Simulation summary

crystal  symmetry  case  theory  remark  result
tetragonal Pt3Te2  I4/mmm  -  rev-vdW-DF2  -  density of states within about 0.2 eV of the Fermi level 0.394 states/eV per atom
trigonal HfSeTe  P3m1  free-standing 2D crystal, 2-layer-thick film  PBE+D3(BJ)  -  density of states within about 0.2 eV of the Fermi level 0.218 states/eV per atom
tetragonal WCoCuAl  P4mm  (1 1 0)-oriented surface, slab thickness = 5.9 Å  DFT (LDA)  -  density of states within about 0.2 eV of the Fermi level 1.070 states/eV per atom; spin polarisation near the Fermi level -10.45 %; largest spin moment on one atom 0.492 μB
AgNiIn  I4mm  (100) surface, 7.9 Å film  DFT (PBEsol)  -  density of states within about 0.2 eV of the Fermi level 0.596 states/eV per atom
CoCrSi2  P21  (001) surface, 13.7 Å film  DFT (PBE)  -  density of states within about 0.2 eV of the Fermi level 0.654 states/eV per atom; spin polarisation near the Fermi level -21.37 %; largest spin moment on one atom 2.636 μB
orthorhombic PdNiSi2  Pmc21  (1 1 0)-oriented surface, slab thickness = 8.8 Å  DFT (PBEsol)  -  density of states within about 0.2 eV of the Fermi level 0.382 states/eV per atom
α-Bi2Pd  C2/m  (0 1 0)-oriented surface, slab thickness = 8.7 Å  PW91  -  density of states within about 0.2 eV of the Fermi level 0.540 states/eV per atom
tetragonal RuFe2Ni  P4/mmm  (1 1 0)-oriented surface, slab thickness = 4.2 Å  DFT (PBE)  -  density of states within about 0.2 eV of the Fermi level 1.498 states/eV per atom; spin polarisation near the Fermi level -13.20 %; largest spin moment on one atom 2.759 μB
silver  -  -  PBE+D3  doubtful  density of states within about 0.2 eV of the Fermi level 0.259 states/eV per atom
fluorite-type Al2Cu  -  (1 1 0)-oriented surface, slab thickness = 8.1 Å  DFT (LDA)  -  density of states within about 0.2 eV of the Fermi level 0.471 states/eV per atom
orthorhombic VNbN2  Cmc21  -  DFT (PBE)  -  density of states within about 0.2 eV of the Fermi level 0.155 states/eV per atom
orthorhombic CoNiSi2  Pmn21  (1 0 0)-oriented surface, slab thickness = 6.3 Å  DFT (PBEsol)  -  density of states within about 0.2 eV of the Fermi level 0.508 states/eV per atom
rhombohedral AgAl  R-3m  (11-20)-oriented surface, slab thickness = 7.3 Å  DFT (PBE)  -  density of states within about 0.2 eV of the Fermi level 0.313 states/eV per atom
Mo  Im-3m  (001) surface, 6.3 Å film  DFT (PBE)  -  density of states within about 0.2 eV of the Fermi level 1.260 states/eV per atom
1T-PtSe2  P-3m1  -  DFT (LDA)  -  density of states within about 0.2 eV of the Fermi level 0.267 states/eV per atom
C11b niobium disilicide  I4/mmm  -  PW91  -  density of states within about 0.2 eV of the Fermi level 0.324 states/eV per atom; mean Fermi velocity 6.569 10⁵ m/s
D03 Fe3Ni  -  -  DFT (LDA)  -  density of states within about 0.2 eV of the Fermi level 1.271 states/eV per atom; mean Fermi velocity 1.939 10⁵ m/s; spin polarisation near the Fermi level -59.14 %; largest spin moment on one atom 2.597 μB
cubic europium monoxide  Fm-3m  (0 0 1)-oriented surface, slab thickness = 9.9 Å  DFT (r2SCAN)  doubtful  density of states within about 0.2 eV of the Fermi level 0.549 states/eV per atom; spin polarisation near the Fermi level 94.90 %
tetragonal YTaGa6  I4mm  (1 0 0)-oriented surface, slab thickness = 6.0 Å  DFT (r2SCAN)  -  density of states within about 0.2 eV of the Fermi level 0.656 states/eV per atom
WMo  Cmmm  (100) surface, 9.5 Å film  DFT (PBE)  -  density of states within about 0.2 eV of the Fermi level 1.037 states/eV per atom
iron diarsenide  -  (100)-oriented slab, around 10 angstroms thick, outermost arsenic swapped out for bismuth  DFT (r2SCAN)  -  density of states within about 0.2 eV of the Fermi level 0.570 states/eV per atom; spin polarisation near the Fermi level -16.88 %; largest spin moment on one atom 2.362 μB
PtAl  -  (110)-oriented slab, around 13 angstroms thick, outermost aluminum swapped out for manganese  DFT (PBEsol)  -  density of states within about 0.2 eV of the Fermi level 0.492 states/eV per atom; spin polarisation near the Fermi level -4.12 %; largest spin moment on one atom 3.845 μB
CuO  -  (101) film, about 10 Å thick, with Se for the outermost O  DFT (PBEsol)  -  density of states within about 0.2 eV of the Fermi level 0.497 states/eV per atom
orthorhombic Nb2WMo2  Fmm2  -  DFT (PBE)  -  density of states within about 0.2 eV of the Fermi level 0.568 states/eV per atom
monoclinic ordered PdSi0.5Ge0.5  P21  -  DFT (r2SCAN)  -  density of states within about 0.2 eV of the Fermi level 0.287 states/eV per atom
tetragonal La2Sb  I4/mmm  (1 0 0)-oriented surface, slab thickness = 9.3 Å  revPBE  -  density of states within about 0.2 eV of the Fermi level 1.325 states/eV per atom
PbSnBi2  P3m1  (11-20) surface, 5.1 Å film  DFT (PBE)  doubtful  density of states within about 0.2 eV of the Fermi level 0.337 states/eV per atom
MnP-type chromium phosphide  Pnma  (0 0 1)-oriented surface, slab thickness = 8.9 Å  DFT (PBE)  doubtful  density of states within about 0.2 eV of the Fermi level 0.749 states/eV per atom; spin polarisation near the Fermi level -5.02 %; largest spin moment on one atom 1.686 μB
monoclinic NbWSe3S  Cm  free-standing 2D crystal, 2-layer-thick film  DFT (LDA)  -  density of states within about 0.2 eV of the Fermi level 0.643 states/eV per atom
orthorhombic Cu2CoO3  Pmmn  (1 0 0)-oriented surface, slab thickness = 5.7 Å  LDA+U  not the ground state  density of states within about 0.2 eV of the Fermi level 0.216 states/eV per atom; spin polarisation near the Fermi level 99.65 %; largest spin moment on one atom 2.843 μB
Ta2ZnS4  P-3m1  sheet, 2 layers  DFT (PBE)  doubtful  density of states within about 0.2 eV of the Fermi level 0.104 states/eV per atom
AuZn  P63/mmc  -  DFT (PBEsol)  -  density of states within about 0.2 eV of the Fermi level 0.259 states/eV per atom; mean Fermi velocity 10.57 10⁵ m/s